{"compound": "Li4FePtO6", "space_group": "C2", "method": "r2SCAN+U", "Bader partial charge averaged over Li sites [e]": 0.90, "Bader partial charge averaged over Fe sites [e]": 1.91, "Bader partial charge averaged over Pt sites [e]": 1.63, "Bader partial charge averaged over O sites [e]": -1.19}
{"compound": "orthorhombic BCoMgO4", "space_group": "Pnma", "method": "r2SCAN+U", "Bader partial charge averaged over Mg sites [e]": 1.77, "Bader partial charge averaged over Co sites [e]": 1.50, "Bader partial charge averaged over B sites [e]": 2.42, "Bader partial charge averaged over O sites [e]": -1.42}
{"compound": "orthorhombic HfIrTi", "space_group": "Imma", "method": "r2SCAN meta-GGA", "Bader partial charge averaged over Hf sites [e]": 1.37, "Bader partial charge averaged over Ti sites [e]": 0.89, "Bader partial charge averaged over Ir sites [e]": -2.25}
{"compound": "trigonal AlIrMnO6", "space_group": "P-31c", "method": "r2SCAN+U", "Bader partial charge averaged over Mn sites [e]": 2.01, "Bader partial charge averaged over Al sites [e]": 2.59, "Bader partial charge averaged over Ir sites [e]": 2.10, "Bader partial charge averaged over O sites [e]": -1.12}
{"compound": "tetragonal Ba4Hf3S10", "space_group": "I4/mmm", "method": "r2SCAN+rVV10", "Bader partial charge averaged over Ba sites [e]": 1.54, "Bader partial charge averaged over Hf sites [e]": 2.25, "Bader partial charge averaged over S sites [e]": -1.29}
{"compound": "Ga2ThBr6", "space_group": "Pnnm", "method": "r2SCAN+rVV10", "Bader partial charge averaged over Ga sites [e]": 0.69, "Bader partial charge averaged over Th sites [e]": 2.43, "Bader partial charge averaged over Br sites [e]": -0.64}
{"compound": "tetragonal Pd3ZnZr2", "space_group": "P4mm", "method": "r2SCAN meta-GGA", "Bader partial charge averaged over Zr sites [e]": 1.67, "Bader partial charge averaged over Pd sites [e]": -1.03, "Bader partial charge averaged over Zn sites [e]": -0.26}
{"compound": "monoclinic Cl6Hg3NpSe2", "space_group": "C2/m", "method": "r2SCAN+U", "Bader partial charge averaged over Hg sites [e]": 0.59, "Bader partial charge averaged over Np sites [e]": 2.35, "Bader partial charge averaged over Se sites [e]": -0.15, "Bader partial charge averaged over Cl sites [e]": -0.64}